compound	symmetry	theory	result
rhombohedral Au4Sn5	R3m	r2SCAN+rVV10	share of sunlight that a flat surface absorbs 19 %; plasmonic quality −ε1/ε2 at 633 nm 1.15; reflectance at 633 nm 80 %; transmittance of daylight through a film 10 nm thick 16 %; contrast of the reflectance between polarisations at 633 nm 2 points; mean ε2 of the transitions between bands from 800 to 2500 nm 61.8
orthorhombic HfZrIr	Fmmm	r2SCAN+rVV10	share of sunlight that a flat surface absorbs 42 %; plasmonic quality −ε1/ε2 at 633 nm 0.00; reflectance at 633 nm 53 %; transmittance of daylight through a film 10 nm thick 24 %; contrast of the reflectance between polarisations at 633 nm 13 points; mean ε2 of the transitions between bands from 800 to 2500 nm 47.8
monoclinic LiSn	P2/m	r2SCAN	share of sunlight that a flat surface absorbs 25 %; plasmonic quality −ε1/ε2 at 800 nm 1.08; reflectance at 800 nm 71 %; transmittance of daylight through a film 10 nm thick 21 %; contrast of the reflectance between polarisations at 800 nm 44 points; ratio of the second-greatest to the greatest of the three principal plasma energies 0.84
CsNbPt	P4/nmm	r2SCAN	share of sunlight that a flat surface absorbs 58 %; transmittance of daylight through a film 200 nm thick 0.0 %; reflectance at 633 nm 34 %; plasmonic quality −ε1/ε2 at 633 nm 0.00; contrast of the reflectance between polarisations at 633 nm 9 points
trigonal ZrBCl	P-3m1	r2SCAN	share of sunlight that a flat surface absorbs 56 %; plasmonic quality −ε1/ε2 at 633 nm 0.00; reflectance at 633 nm 32 %; transmittance of daylight through a film 10 nm thick 48 %
monoclinic Nb6C5	-	r2SCAN	share of sunlight that a flat surface absorbs 40 %; plasmonic quality −ε1/ε2 at 633 nm 0.10; reflectance at 633 nm 60 %; contrast of the reflectance between polarisations at 633 nm 3 points; ratio of the second-greatest to the greatest of the three principal plasma energies 0.92
Mg2AuIn	F-43m	r2SCAN	share of sunlight that a flat surface absorbs 25 %; plasmonic quality −ε1/ε2 at 633 nm 0.70; reflectance at 633 nm 77 %; transmittance of daylight through a film 10 nm thick 12 %
ThZn2	P6/mmm	r2SCAN	share of sunlight that a flat surface absorbs 35 %; plasmonic quality −ε1/ε2 at 555 nm 0.75; reflectance at 555 nm 71 %; transmittance of daylight through a film 10 nm thick 18 %; contrast of the reflectance between polarisations at 555 nm 8 points; ratio of the second-greatest to the greatest of the three principal plasma energies 0.83
MgPtSi	Pnma	r2SCAN+rVV10	share of sunlight that a flat surface absorbs 43 %; plasmonic quality −ε1/ε2 at 633 nm 0.31; reflectance at 633 nm 61 %; transmittance of daylight through a film 10 nm thick 32 %; contrast of the reflectance between polarisations at 633 nm 13 points
Ba4Nb7O15	P4/mmm	r2SCAN	share of sunlight that a flat surface absorbs 62 %; transmittance of daylight through a film 200 nm thick 1 %; ratio of the second-greatest to the greatest of the three principal plasma energies 1
CaMgAl	Imma	r2SCAN	share of sunlight that a flat surface absorbs 30 %; plasmonic quality −ε1/ε2 at 300 nm 0.90; reflectance at 300 nm 58 %; transmittance of daylight through a film 10 nm thick 33 %; contrast of the reflectance between polarisations at 300 nm 16 points
tetragonal CsScPt4P2	P4/mmm	r2SCAN+rVV10	share of sunlight that a flat surface absorbs 55 %; plasmonic quality −ε1/ε2 at 633 nm 0.00; reflectance at 633 nm 46 %; contrast of the reflectance between polarisations at 633 nm 22 points
tetragonal ThHg6	P4/mmm	r2SCAN	share of sunlight that a flat surface absorbs 33 %; plasmonic quality −ε1/ε2 at 250 nm 0.74; reflectance at 250 nm 52 %; transmittance of daylight through a film 10 nm thick 35 %; contrast of the reflectance between polarisations at 250 nm 8 points; ratio of the second-greatest to the greatest of the three principal plasma energies 0.85
monoclinic PdNb2S6	C2/m	r2SCAN+rVV10	share of sunlight that a flat surface absorbs 65 %; plasmonic quality −ε1/ε2 at 633 nm 0.00; reflectance at 633 nm 35 %; transmittance of daylight through a film 10 nm thick 40 %; contrast of the reflectance between polarisations at 633 nm 12 points; mean ε2 of the transitions between bands from 800 to 2500 nm 4.7
CaF2-type PtGa2	-	r2SCAN	share of sunlight that a flat surface absorbs 22 %; plasmonic quality −ε1/ε2 at 800 nm 3.12; reflectance at 800 nm 90 %; transmittance of daylight through a film 10 nm thick 50 %
monoclinic CaSb2 (calcium diantimonide)	P2_1/m	r2SCAN	share of sunlight that a flat surface absorbs 48 %; plasmonic quality −ε1/ε2 at 532 nm 0.00; reflectance at 532 nm 55 %; transmittance of daylight through a film 10 nm thick 18 %; contrast of the reflectance between polarisations at 532 nm 11 points; ratio of the second-greatest to the greatest of the three principal plasma energies 0.94
tetragonal LiRuSn4	I4/mcm	r2SCAN	share of sunlight that a flat surface absorbs 46 %; plasmonic quality −ε1/ε2 at 250 nm 0.70; reflectance at 250 nm 61 %; transmittance of daylight through a film 10 nm thick 17 %
orthorhombic MgNiSi	Pnma	r2SCAN	share of sunlight that a flat surface absorbs 39 %; plasmonic quality −ε1/ε2 at 633 nm 0.44; reflectance at 633 nm 59 %; transmittance of daylight through a film 10 nm thick 35 %; contrast of the reflectance between polarisations at 633 nm 8 points; redness a* less yellowness b* -8
cubic MgCd	Pm-3m	r2SCAN+rVV10	share of sunlight that a flat surface absorbs 14 %; plasmonic quality −ε1/ε2 at 532 nm 2.17; reflectance at 532 nm 86 %; transmittance of daylight through a film 10 nm thick 17 %; contrast of the reflectance between polarisations at 532 nm 0 points; ratio of the second-greatest to the greatest of the three principal plasma energies 1
cubic PdIn2	Fm-3m	r2SCAN	share of sunlight that a flat surface absorbs 22 %; plasmonic quality −ε1/ε2 at 800 nm 2.62; reflectance at 800 nm 87 %; transmittance of daylight through a film 10 nm thick 36 %
hexagonal CaPd2Zn3	P6/mmm	r2SCAN	share of sunlight that a flat surface absorbs 29 %; plasmonic quality −ε1/ε2 at 532 nm 1.52; reflectance at 532 nm 68 %; transmittance of daylight through a film 10 nm thick 44 %; contrast of the reflectance between polarisations at 532 nm 27 points
orthorhombic NbPdSi	Pnma	r2SCAN+rVV10	share of sunlight that a flat surface absorbs 46 %; plasmonic quality −ε1/ε2 at 633 nm 0.00; reflectance at 633 nm 52 %; transmittance of daylight through a film 10 nm thick 20 %; contrast of the reflectance between polarisations at 633 nm 5 points; mean ε2 of the transitions between bands from 800 to 2500 nm 29.0
monoclinic PtCu4Al2	C2/m	r2SCAN	share of sunlight that a flat surface absorbs 29 %; plasmonic quality −ε1/ε2 at 800 nm 1.42; reflectance at 800 nm 81 %; transmittance of daylight through a film 10 nm thick 43 %; contrast of the reflectance between polarisations at 800 nm 10 points; ratio of the second-greatest to the greatest of the three principal plasma energies 0.80
tetragonal SrZn2Al2	I4/mmm	r2SCAN+rVV10	share of sunlight that a flat surface absorbs 38 %; plasmonic quality −ε1/ε2 at 300 nm 0.86
tetragonal BaPt2Al2	P4/nmm	r2SCAN+rVV10	share of sunlight that a flat surface absorbs 34 %; ratio of the second-greatest to the greatest of the three principal plasma energies 1; mean absorption of a small sphere in water from 400 to 700 nm 30.8 μm² per μm³
Zr2Se	Pnnm	r2SCAN	share of sunlight that a flat surface absorbs 45 %; plasmonic quality −ε1/ε2 at 633 nm 0.00; reflectance at 633 nm 53 %; transmittance of daylight through a film 10 nm thick 24 %; contrast of the reflectance between polarisations at 633 nm 6 points; ratio of the second-greatest to the greatest of the three principal plasma energies 0.68
tetragonal BaPd2Cd2	I4/mmm	r2SCAN	share of sunlight that a flat surface absorbs 39 %; plasmonic quality −ε1/ε2 at 633 nm 0.26; reflectance at 633 nm 53 %; transmittance of daylight through a film 10 nm thick 31 %; contrast of the reflectance between polarisations at 633 nm 15 points; mean ε2 of the transitions between bands from 800 to 2500 nm 31.2
hexagonal TlBi2	P6/mmm	r2SCAN	share of sunlight that a flat surface absorbs 25 %; plasmonic quality −ε1/ε2 at 250 nm 1.33; reflectance at 250 nm 67 %; transmittance of daylight through a film 10 nm thick 28 %; contrast of the reflectance between polarisations at 250 nm 0 points
hexagonal SrIn3	P6_3/mmc	r2SCAN	share of sunlight that a flat surface absorbs 29 %; plasmonic quality −ε1/ε2 at 300 nm 0.95; reflectance at 300 nm 60 %; transmittance of daylight through a film 10 nm thick 25 %
tetragonal Li2CuSn2	I4_1/amd	r2SCAN	share of sunlight that a flat surface absorbs 43 %; plasmonic quality −ε1/ε2 at 300 nm 0.46; reflectance at 300 nm 59 %; transmittance of daylight through a film 10 nm thick 43 %
hexagonal Y2CuSi3	P6/mmm	r2SCAN	share of sunlight that a flat surface absorbs 48 %; plasmonic quality −ε1/ε2 at 633 nm 0.00; reflectance at 633 nm 56 %; contrast of the reflectance between polarisations at 633 nm 1 points; ratio of the second-greatest to the greatest of the three principal plasma energies 1
hexagonal BiNbS2	P-6m2	r2SCAN	share of sunlight that a flat surface absorbs 47 %; plasmonic quality −ε1/ε2 at 633 nm 0.04; reflectance at 633 nm 45 %; transmittance of daylight through a film 10 nm thick 40 %